First-principles data

## monoclinic CuP4 [No. 14]
r²SCAN results
unscreened intraband plasma energy: 3.07 eV
minimum unscreened plasma energy over polarizations: 2.85 eV
solar absorptance at zero transmittance: 59 %
visible light transmittance of a 10 nm film: 38 %
hyperbolic window width: 0.00 eV
interband ε_2 averaged over 800–2500 nm: 15

## triclinic C14H11IN2S [No. 2]
r2SCAN+rVV10 shifted to the HSE06 gap results
zero-frequency electronic refractive index: 1.93
electronic dielectric constant: 3.74
RI at 589 nm: 2.02
zero-frequency electronic birefringence Δn(0): 0.556
optical anisotropy Δn (589 nm): 0.676
Abbe coefficient: 13

## Li4InRh3O8 [R-3m]
r2SCAN shifted to the HSE06 gap results
n(E ⊥ c) at 589 nm: 2.41
index of refraction for c-polarized light (589 nm): 2.18

## cubic CuFeCr4Se4S4 [No. 216]
r²SCAN results
conduction-band effective mass: 4.30 m₀